First-principles data

We ran r2SCAN+U on columbite-type manganese tantalate and found that its hole effective mass along [001] is 3.7 mₑ and its effective mass of holes in the a direction is 4.9 mₑ. When Cs2ThW3O12 (No. 166) is calculated with DFT-r2SCAN, the effective mass of holes in the a–b plane is 3.2 mₑ and the hole effective mass along [001] is 1.4 mₑ. We ran r2SCAN+rVV10 on RbNaAgSb (P21/m) and found that its hole mass 5° off the a-axis is 0.81 mₑ, its effective hole mass along a direction tilted 5° from the normal to the a–b plane is 1.1 mₑ and its m_h* (∥ b) is 2.0 mₑ. We ran r2SCAN+rVV10 on Cs2Si2Se5 (No. 15) and found that its valence-band hole effective mass at an angle of 7° to the reciprocal axis a* is 3.2 mₑ, its m_h* (∥ b) is 4.9 mₑ and its hole band mass in a direction inclined at 7° to [001] is 19 mₑ. When K3NaZr2Te6 (No. 12) is calculated with r2SCAN+rVV10, the effective mass of holes in the a direction is 0.30 mₑ, the m_h* (∥ b) is 0.53 mₑ and the effective hole mass along the ab-plane normal is 3.0 mₑ. When NpO(SO4) (No. 15) is calculated with DFT-r2SCAN, the hole effective mass along [001] is 1.6 mₑ, the m_h* (∥ b) is 27 mₑ and the effective hole mass m_h along the reciprocal axis a* is 30 mₑ. When K2AuPO4 (No. 11) is calculated with DFT-r2SCAN, the m_h* (∥ b) is 0.18 mₑ. When BiAlO3 (No. 62) is calculated with DFT-r2SCAN, the m_h* (∥ b) is 1.2 mₑ, the effective mass of holes in the a direction is 1.4 mₑ and the hole effective mass along [001] is 4.6 mₑ. When Cu2NiSnO4 (P2/m) is calculated with r2SCAN+U, the m_h* (∥ b) is 1.4 mₑ, the hole mass 6° off the a-axis is 1.8 mₑ and the effective hole mass along a direction tilted 6° from the normal to the a–b plane is 5.0 mₑ. We ran DFT-r2SCAN on TbPaGe2O8 (I-4m2) and found that its effective mass of holes in the a–b plane is 1.2 mₑ and its hole effective mass along [001] is 11 mₑ. When Zn3Co2Fe12O24 (No. 44) is calculated with r2SCAN+U, the effective mass of holes in the a direction is 4.3 mₑ, the hole effective mass along [001] is 4.6 mₑ and the m_h* (∥ b) is 19 mₑ. We ran r2SCAN+rVV10 on arsenic dioxide (AsO2) (No. 11) and found that its m_h* (∥ b) is 0.36 mₑ, its hole band mass in a direction inclined at 17° to [001] is 2.3 mₑ and its valence-band hole effective mass at an angle of 17° to the reciprocal axis a* is 6.7 mₑ. When C14H12Cl2N2O (No. 2) is calculated with r2SCAN+rVV10, the effective mass of holes in a direction inclined at 13° to [111] is 7.0 mₑ and the m_h* (8° from b) is 21 mₑ. We ran DFT-r2SCAN on walstromite (BaCa2Si3O9) and found that its hole mass 38° off the a-axis is 1.4 mₑ. We ran r2SCAN+rVV10 on Cs2KBi2Cl9 (P321) and found that its effective mass of holes in the a–b plane is 3.3 mₑ and its hole effective mass along [001] is 0.82 mₑ. When Ba3Te2S (No. 164) is calculated with r2SCAN+rVV10, the effective mass of holes in the a–b plane is 0.67 mₑ and the hole effective mass along [001] is 1.2 mₑ. When C18H22Br4Hg2S2 (P-1) is calculated with r2SCAN+rVV10, the m_h* (10° from b) is 2.7 mₑ, the effective mass of holes in a direction inclined at 16° to [101] is 5.2 mₑ and the effective hole mass along a direction tilted 23° from the normal to the a–b plane is 22 mₑ. We ran DFT-r2SCAN on NaCmNb4O12 (No. 139) and found that its effective mass of holes in the a–b plane is 2.6 mₑ and its hole effective mass along [001] is 2.7 mₑ. When Cs4CaMg3F12 (R-3m) is calculated with DFT-r2SCAN, the effective mass of holes in the a–b plane is 19 mₑ. When C13H22B2N2Zn (No. 2) is calculated with r2SCAN+rVV10, the effective hole mass at 2 degrees from the direction perpendicular to the a–c plane is 3.4 mₑ, the hole mass 7° off the a-axis is 15 mₑ and the effective hole mass along a direction tilted 7° from the normal to the a–b plane is 36 mₑ. When AcAlH6 (No. 166) is calculated with DFT-r2SCAN, the effective mass of holes in the a–b plane is 0.78 mₑ and the hole effective mass along [001] is 0.99 mₑ. When C24H26Co (No. 2) is calculated with r2SCAN+rVV10, the effective mass of holes in a direction inclined at 7° to [10−1] is 3.6 mₑ, the effective mass of holes in a direction inclined at 13° to [1−11] is 9.4 mₑ and the effective mass of holes in a direction inclined at 22° to [110] is 26 mₑ. When Ca2MgCl6 (No. 12) is calculated with r2SCAN+rVV10, the effective mass of holes in a direction inclined at 6° to [10−1] is 0.79 mₑ, the effective hole mass along a direction tilted 24° from the normal to the a–b plane is 4.2 mₑ and the m_h* (∥ b) is 4.2 mₑ. When InNF (No. 12) is calculated with r2SCAN+rVV10, the m_h* (∥ b) is 0.59 mₑ and the effective mass of holes in the a direction is 1.3 mₑ. When LiAgInF5 (C2/c) is calculated with DFT-r2SCAN, the valence-band hole effective mass at an angle of 17° to the reciprocal axis a* is 9.8 mₑ. We ran DFT-r2SCAN on CaMnSe2 (No. 164) and found that its effective mass of holes in the a–b plane is 0.85 mₑ and its hole effective mass along [001] is 1.5 mₑ. We ran DFT-r2SCAN on RbTiSbO4 (No. 11) and found that its effective hole mass along the ab-plane normal is 1.1 mₑ, its effective mass of holes in the a direction is 2.5 mₑ and its m_h* (∥ b) is 4.4 mₑ. When SrCdPF (No. 129) is calculated with DFT-r2SCAN, the effective mass of holes in the a–b plane is 0.40 mₑ. When TeS (No. 19) is calculated with r2SCAN+rVV10, the effective mass of holes in the a direction is 0.57 mₑ, the m_h* (∥ b) is 1.5 mₑ and the hole effective mass along [001] is 1.6 mₑ. We ran r2SCAN+rVV10 on Cu2NpCl6 (No. 14) and found that its hole mass 17° off the a-axis is 4.8 mₑ, its m_h* (∥ b) is 12 mₑ and its effective hole mass along a direction tilted 17° from the normal to the a–b plane is 19 mₑ. When boron trichloride (BCl3) (No. 176) is calculated with r2SCAN+rVV10, the effective mass of holes in the a–b plane is 2.5 mₑ. When C4H10N12O2 (No. 9) is calculated with r2SCAN+rVV10, the hole mass 3° off the a-axis is 6.4 mₑ and the effective hole mass along a direction tilted 3° from the normal to the a–b plane is 47 mₑ.